DFT results

methylated amorphous SiO2 as a model for SiOCH, with 2.8 Si–CH3 nm⁻² and 1.4 OH nm⁻², trihydrido(trimethylamine)aluminium adsorbed, slab cell with a surface area of 1.45 nm²
functional: r2SCAN+rVV10
remark: not checked against measurements; one patch of a glass that a learned potential made; the slab may have a lower form
non-dissociative adsorption energy (negative if bound): -0.78 eV

bare TiN(100), H2O adsorbed on a full inhibitor layer of acetylacetone (enol) (bound by Hacac → C5H7O2* + ½ H2; 3.4 per nm²), 1.78 nm² cell
functional: r2SCAN+rVV10
remark: this method missed its lab check on layers' densities and losses
non-dissociative adsorption energy (negative if bound): -1.17 eV

bare W(110), HfCl4 adsorbed on a full inhibitor layer of p-toluidine (bound by toluidine → C7H8N* + ½ H2; 2.0 per nm²), 1.48 nm² cell
functional: optB88-vdW//r2SCAN+rVV10
remark: not checked against measurements
non-dissociative adsorption energy (negative if bound): -1.32 eV

bare molybdenum(110), bis(dimethylamino)dimethylsilane adsorbed, slab cell with a surface area of 1.12 nm²
functional: rev-vdW-DF2//r2SCAN+rVV10
remark: this method missed its lab check on desorption; crowded by its periodic images
non-dissociative adsorption energy (negative if bound): -1.55 eV